First-principles data

Crystal	Space group	Theory	Result
monoclinic SrCa$_{7}$Mn$_{5}$Ti$_{3}$O$_{24}$	Cm	r2SCAN+U	m$_{h}$* along b 1.1 m₀; m*$_{h}$,a 1.3 m₀
chinleite-(Nd) (NaNd(SO$_{4}$)$_{2}$·H$_{2}$O)	-	r2SCAN meta-GGA	electron effective mass in the ab plane 0.61 m₀; c-axis electron effective mass 0.56 m₀